First-principles data

Task: estimate the DD-PBE0 on HSE06 geometries result for the Mg_Hf–Sn_Hf center in baddeleyite-type HfO2 (charge -1, spin 1/2, about C1 symmetry, nucleus: Sn with 7 O at 2.04 to 2.36 Å, part of the defect, 2.21 Å from the atom with the most spin) (remark: this charge is never the stable one).
Answer: site spin magnetisation (Voronoi-cell integration) -0.005 electrons

Task: estimate the DD-PBE0 on HSE06 geometries result for Se_O in m-ZrO2 (charge -1, spin 1/2, on the O site with 3 Zr at a mean 2.09 Å, about C1 symmetry, nucleus: Zr with 7 O at 2.06 to 2.31 Å, 5.59 Å from the atom with the most spin).
Answer: site spin magnetisation (Voronoi-cell integration) 0.005 electrons

Q: What does DD-PBE0 on HSE06 geometries give for Au_Ga in cubic GaP (charge +1, spin 3/2, about Td symmetry, nucleus: P with 3 Ga at 2.36 to 2.37 Å and 1 Au at 2.42 Å, 2.42 Å from the atom with the most spin, mean of 4 alike) (remark: the ground state is unsure)?
A: The site spin magnetisation (Voronoi-cell integration) is 0.310 electrons.

Task: estimate the DD-PBE0 on HSE06 geometries result for P on Si's site next to vanadium (V, which isn't a vacancy) on Si's site in 4H-SiC in P63mc (4H polytype, charge 0, spin 1, on the quasi-cubic site of Si and the quasi-cubic site of Si, about C1 symmetry, nucleus: Si with 4 C at 1.85 to 1.90 Å, 3.09 Å from the atom with the most spin).
Answer: site spin magnetisation (Voronoi-cell integration) 0.010 electrons

Q: What does DD-PBE0 on HSE06 geometries give for the B_Si–P_Si center in HfSiO4 in I4_1/amd, no. 141 (charge +1, spin 1/2, about Cs symmetry, nucleus: Hf with 8 O at 2.06 to 2.32 Å, 2.32 Å from the atom with the most spin)?
A: The site spin magnetisation (Voronoi-cell integration) is -0.006 electrons.

Task: estimate the DD-PBE0 on HSE06 geometries result for the Te_Si–F_i center in Si-I (charge 0, spin 1/2, about C3v symmetry, nucleus: Te with 4 Si at 2.61 to 2.90 Å, part of the defect, 2.61 Å from the atom with the most spin) (remark: the cell is far too small for this state; sensitive to the k-mesh).
Answer: site spin magnetisation (Voronoi-cell integration) 0.033 electrons

Task: estimate the HSE06 result for Ru_Ge in alpha-Ge (at the measured lattice, charge -1, spin 1/2, about C3v symmetry, nucleus: Ge with 4 Ge at 2.45 Å, 4.08 Å from the atom with the most spin, mean of 3 alike) (remark: sensitive to the k-mesh).
Answer: site spin magnetisation (Voronoi-cell integration) 0.035 electrons, PAW-sphere s spin population of the atom 0.011 electrons, p-projected spin magnetization within the atom's PAW sphere 0.011 electrons and d-orbital spin population in the atom's PAW sphere 0.001 electrons

Task: estimate the r²SCAN on HSE06 geometries result for Co_Ga in zincblende GaAs (charge -1, spin 3/2, about Td symmetry, nucleus: Ga with 4 As at 2.45 to 2.46 Å, 6.92 Å from the atom with the most spin, mean of 12 alike).
Answer: site spin magnetisation (Voronoi-cell integration) 0.000 electrons

Q: What does r²SCAN on HSE06 geometries give for the Cd_Ga–Mn_Ga center in hexagonal GaN (charge +1, spin 1, about Cs symmetry, nucleus: Mn with 4 N at 1.74 to 1.83 Å, part of the defect and with the most spin)?
A: The site spin magnetisation (Voronoi-cell integration) is 1.959 electrons.

Q: What does HSE06 give for Mo_Sn in rutile SnO2 in P4_2/mnm, no. 136 (charge +1, spin 1/2, about D2h symmetry, nucleus: Mo with 6 O at 1.94 to 1.99 Å, part of the defect and with the most spin)?
A: The site spin magnetisation (Voronoi-cell integration) is 0.831 electrons, the PAW-sphere s spin population of the atom is 0.005 electrons, the d-orbital spin population in the atom's PAW sphere is 0.773 electrons and the Nf↑ − Nf↓ in the atom's PAW sphere is 0.001 electrons.

Q: What does r²SCAN on HSE06 geometries give for N on C's site next to S on C's site in C in Fd-3m (charge 0, spin 1/2, about Cs symmetry, nucleus: C with 4 C at 1.51 to 1.55 Å, 3.95 Å from the atom with the most spin) (remark: this charge is never the stable one)?
A: The site spin magnetisation (Voronoi-cell integration) is 0.014 electrons.

Q: What does PBEsol on HSE06 geometries give for the Hf_Al–O_N center in wurtzite AlN (charge -1, spin 1/2, about Cs symmetry, nucleus: Hf with 1 O at 2.08 Å and 4 N at 2.09 to 2.84 Å, part of the defect and with the most spin)?
A: The site spin magnetisation (Voronoi-cell integration) is 0.373 electrons.

Q: What does r²SCAN on HSE06 geometries give for Ga_P in zincblende InP in F-43m, no. 216 (charge -1, spin 1/2, about C1 symmetry, nucleus: P with 4 In at 2.56 to 2.58 Å, 4.21 Å from the atom with the most spin)?
A: The site spin magnetisation (Voronoi-cell integration) is 0.067 electrons.

Q: What does PBEsol on HSE06 geometries give for the C_Si–Hf_Si center in beta-Si3N4 (charge +1, spin 1/2, about C1 symmetry, nucleus: Hf with 5 N at 1.99 to 2.78 Å, part of the defect, 3.22 Å from the atom with the most spin)?
A: The site spin magnetisation (Voronoi-cell integration) is -0.002 electrons.

Q: What does r²SCAN on HSE06 geometries give for Mo_Ge in argutite (GeO2) (charge +1, spin 1/2, about D2h symmetry, nucleus: Ge with 6 O at 1.85 to 1.92 Å, 2.94 Å from the atom with the most spin, mean of 2 alike)?
A: The site spin magnetisation (Voronoi-cell integration) is 0.019 electrons.

Q: What does r²SCAN on HSE06 geometries give for the Sc_Hf–Ta_Hf center in ordered Hf0.5Zr0.5O2 in Pc, no. 7 (polar orthorhombic phase, Hf and Zr in alternate (001) planes, charge +1, spin 1/2, about C1 symmetry, nucleus: Sc with 7 O at 2.11 to 2.42 Å, part of the defect, 2.16 Å from the atom with the most spin)?
A: The site spin magnetisation (Voronoi-cell integration) is -0.012 electrons.